r2SCAN run on Si, Se_Si-V_Si associate, net spin 1 μB at charge +1 and 2 μB at charge 0 (remark: the spin is unsure; the carrier changes its orbital on the way; such barriers missed their lab check, and real ones can be far lower) finished: Marcus capture barrier (electron capture at charge +1) = 0.11 eV, Marcus capture barrier (hole capture at charge 0) = 0.03 eV
HSE06 run on beta-Si3N4 (P63/m), interstitial Fe, net spin 2 μB at charge 0 and 3 μB at charge -1, in a metastable form at charge 0 (remark: a lower electronic state was found; other motions may carry the capture; such barriers missed their lab check, and real ones can be far lower) finished: Marcus capture barrier (electron capture at charge 0) = 1.12 eV
DD-r²SCAN run on monoclinic HfO2 (P21/c), Ca on Hf's site, net spin 0 μB at charge 0 and 1 μB at charge -1, in a metastable form at charge -1 (remark: one charge is never the lowest (negative U); one vibration describes it poorly; from an extrapolated curve; such barriers missed their lab check, and real ones can be far lower) finished: Marcus capture barrier (electron capture at charge 0) = 0.08 eV
HISS run on 4H-CSi, Rh_Si, on the hexagonal site of Si, net spin 1 μB at charge 0 and 2 μB at charge -1 (remark: such barriers missed their lab check, and real ones can be far lower) finished: Marcus capture barrier (electron capture at charge 0) = 0.64 eV
HSE06 run on zinc-blende GaAs (F-43m), Mn on Ga's site, net spin 4 μB at charge 0 and 5 μB at charge -1 (remark: depends on the cell's size; such barriers missed their lab check, and real ones can be far lower) finished: Marcus capture barrier (hole capture at charge -1) = 0.04 eV
DD-r²SCAN run on GaN, V_Ga-H_i associate, net spin 1 μB at charge +1 and 2 μB at charge 0 (remark: the spin is unsure; may be a broken-symmetry spin state; other motions may carry the capture; such barriers missed their lab check, and real ones can be far lower) finished: Marcus capture barrier (electron capture at charge +1) = 1.85 eV
HSE06 run on monoclinic ZrO2 (P21/c), Ru on Zr's site, net spin 3 μB at charge +1 and 2 μB at charge 0 (remark: such barriers missed their lab check, and real ones can be far lower) finished: Marcus capture barrier (electron capture at charge +1) = 1.95 eV
HISS run on zinc-blende Si0.5Ge0.5 (F-43m), Si_i, an ordered alloy, net spin 1 μB at charge +1 and 0 μB at charge 0 (remark: one charge is never the lowest (negative U); one vibration describes it poorly; such barriers missed their lab check, and real ones can be far lower) finished: Marcus capture barrier (electron capture at charge +1) = 0.33 eV, classical capture barrier from the configuration-coordinate curves (hole capture at charge 0) = 0.00 eV, Marcus capture barrier (hole capture at charge 0) = 0.00 eV
HISS run on AlN, V_Al, net spin 3 μB at charge 0 and 2 μB at charge -1 (remark: such barriers missed their lab check, and real ones can be far lower) finished: Marcus capture barrier (hole capture at charge -1) = 0.79 eV
HSE06 run on alpha-quartz SiO2 (P3221), B on Si's site next to a vacancy of O, net spin 0 μB at charge +1 and 1 μB at charge 0, in a metastable form at charge +1 (remark: other motions may carry the capture; the carrier changes its orbital on the way; such barriers missed their lab check, and real ones can be far lower) finished: Marcus capture barrier (electron capture at charge +1) = 0.26 eV